Computed values

rhombohedral Ba7Mn(BO3)6 [R-3] / r2SCAN+U / single-crystal elastic constant C15 0.1 GPa
triclinic TlCrSn2Cl8 [P-1] / r2SCAN+U+rVV10 / E_hull 35 meV per atom / crystal density 4.07 g cm⁻³ / ΔEf with SOC -1.200 eV/atom
orthorhombic HfAgZn2 [Cmcm] / r2SCAN / average net Bader charge per Hf atom 1.53 e / average net Bader charge per Ag atom -0.96 e / average net Bader charge per Zn atom -0.28 e
tetragonal Co2NiGa4 [I4/mmm] / r2SCAN / abs(CQ) for Ni 8.06 MHz / highest ν_NQR(Ni) 4.03 MHz / principal EFG component Vzz at the Ga site 8.77 ×10²¹ V/m² / quadrupole asymmetry parameter for gallium 0.20 / abs(CQ) for Ga 36.3 MHz / highest ν_NQR(Ga) 18.3 MHz
rhombohedral CeYSeS [R3m] / r2SCAN / E_f -2.21 eV/atom
tetragonal K2BaFeO4 [I-4] / r2SCAN+U / in-plane electron effective mass m*ab 5.0 mₑ / electron m* (∥ c) 9.8 mₑ
Na3LaHo2Te6 [C2/m] / r2SCAN+rVV10 / volume 31.8 Å³/atom
cubic Fr2NaCeI6 [Fm-3m] / HSE06 / calculated min. direct gap 4.21 eV
monoclinic Sr2HgNpO6 [C2/m] / r2SCAN / abs(m_spin) on Np (SOC) 0.93 Bohr magnetons
tetragonal Ba2Pt4AgGa3 [P-4m2] / r2SCAN / volume-normalized absorption cross section of a small nanosphere in water (400–700 nm) 23 μm²/μm³ / volume-normalized absorption cross section of a small nanosphere in water (700–1350 nm) 6.8 μm²/μm³
tetragonal Co2CuGa3 [P4/mmm] / r2SCAN / worst-axis resistivity scaling figure of merit ρ0 × λ 22.6 ×10⁻¹⁶ Ω m²
hexagonal Hf4InC2Bi [P-6m2] / r2SCAN / Hf 5d PDOS at EF (states/eV/Hf atom) 0.32 / In 5s PDOS at EF (states/eV/In atom) 0.022 / In 5p PDOS at EF (states/eV/In atom) 0.079 / C 2p PDOS at EF (states/eV/C atom) 0.035 / Bi 6s PDOS at EF (states/eV/Bi atom) 0.017 / Bi 6p PDOS at EF (states/eV/Bi atom) 0.38
Cu2Au5In [I4/mmm] / r2SCAN / shortest Au–Au distance 2.86 Å / minimum gold–indium bond distance d_min 2.86 Å / minimum copper–gold bond distance d_min 2.86 Å
triclinic C18H24I2 [P-1] / r2SCAN+rVV10 shifted to the HSE06 gap / RI (long-wavelength limit) 1.84 / high-frequency dielectric constant 3.37 / 589 nm refractive index 1.87 / static electronic birefringence 0.248 / birefringence Δn at 589 nm 0.291 / Abbe no. 31
trigonal Ba3CrNb2O9 [P-3m1] / HSE06 / calculated energy gap for one spin direction 4.01 eV
tetragonal ScHfRhGa [P4mm] / r2SCAN / abs(CQ) for Ga 0.705 MHz / highest ν_NQR(Ga) 0.352 MHz
cubic Mg3AuN [Pm-3m] / r2SCAN / minimum magnesium–nitrogen bond distance d_min 2.12 Å / minimum magnesium–gold bond distance d_min 2.99 Å
cubic AgNi4Se8 [F-43m] / r2SCAN / E_f -0.27 eV/atom
trigonal CsCuAl2Br8 [P-3] / r2SCAN+rVV10 / volume 29.9 Å³/atom
tetragonal GdYbRh2B2N2 [P4mm] / r2SCAN / Gd 5d PDOS at EF (states/eV/Gd atom) 0.18 / Gd 4f PDOS at EF (states/eV/Gd atom) 0.021 / Yb 5d PDOS at EF (states/eV/Yb atom) 0.14 / Yb 4f PDOS at EF (states/eV/Yb atom) 3.39 / Rh 4d PDOS at EF (states/eV/Rh atom) 0.39 / B 2p PDOS at EF (states/eV/B atom) 0.19
hexagonal RhPtZn3Sn2 [P6_3/mmc] / r2SCAN / spectral extent of optical hyperbolicity 0.00 eV / average interband contribution to Im(ε) in the 800–2500 nm range 29
tetragonal lanthanum oxysulfate [I-42m] / r2SCAN / me* 3.20 mₑ
hexagonal Ba2PdAuP2 [P-6m2] / r2SCAN+rVV10 / volume 24.7 Å³/atom
YZrMo4 [F-43m] / r2SCAN / principal EFG component Vzz at the Y site 0.00 ×10²¹ V/m² / principal EFG component Vzz at the Zr site 0.00 ×10²¹ V/m² / principal EFG component Vzz at the Mo site -1.10 ×10²¹ V/m² / quadrupole asymmetry parameter for molybdenum 0.00 / abs(CQ) for Mo 0.583 MHz / highest ν_NQR(Mo) 0.175 MHz
tetragonal HfVRh6 [P4/mmm] / r2SCAN / mean Bader atomic volume of hafnium 11.5 Å3 / mean Bader atomic volume of vanadium 9.3 Å3 / mean Bader atomic volume of rhodium 15.5 Å3
rhombohedral Ca2Mg7 [R-3m] / r2SCAN (remark: metallic, and in good metals electrons carry most of the heat) / bulk/shear modulus ratio 1.35 / speed of sound (longitudinal) 6.17 km s⁻¹ / transverse wave speed cT 3.77 km s⁻¹ / average sound velocity 4.16 km s⁻¹ / ΘD 412 K / minimum lattice thermal conductivity 0.84 W/(m·K)
monoclinic Cs2NaAsS4 [C2/m] / r2SCAN+rVV10 / electron effective mass along the b axis 0.45 mₑ / effective electron mass at 2° to the a* axis 2.9 mₑ / me* at 2° from c 5.4 mₑ
NaBa2AcTe4 [P2/m] / r2SCAN+rVV10 / energy separation ΔE to the next valence band 0.00 eV
monoclinic gold(III) bromide [P2_1/c] / r2SCAN+rVV10 / E_hull 0.0 meV per atom / cohesive energy (E_coh) 2.24 eV/atom / crystal density 6.11 g cm⁻³ / ΔEf with SOC -0.174 eV/atom
Tl(NH3)2F [C2/c] / r2SCAN+rVV10 shifted to the HSE06 gap / refractive index at 589 nm at 40° to the c axis 1.75 / real part of the refractive index at 589 nm with the electric field 29° off the a axis 1.82 / refractive index at 589 nm for light polarized along b 1.85
CoIrP [F-43m] / r2SCAN / volume-normalized absorption cross section of a small nanosphere in water (400–700 nm) 16 μm²/μm³ / volume-normalized absorption cross section of a small nanosphere in water (700–1350 nm) 7.1 μm²/μm³
monoclinic NaGa2VO6 [C2/c] / r2SCAN shifted to the HSE06 gap / lowest photon energy with direct absorption coefficient α_dir ≥ 1 μm⁻¹ 4.57 eV / calculated energy difference ΔE (absorption onset minus band gap) 0.20 eV / lowest photon energy with direct absorption coefficient α_dir ≥ 10 μm⁻¹ 4.89 eV / α at 589 nm (direct transitions only) 0.00 per μm / theoretical maximum power conversion efficiency of a 0.5 μm thick solar cell from direct absorption 0.0 %